When the 24 Ga atoms in glassy InGaZnO4 (defect-free, quenched sample 3) is calculated with HSE06 on r2SCAN geometries (remark: such values missed their lab check; a learned potential made the glass), the mean absolute ⁷¹Ga quadrupolar coupling constant C_Q over all sites is 17.1 MHz, the average absolute ⁷¹Ga NQCC (C_Q) across the 20 sites bonded to 4 O atoms is 17.2 MHz and the average absolute ⁷¹Ga NQCC (C_Q) across the 4 sites bonded to 5 O atoms is 16.3 MHz.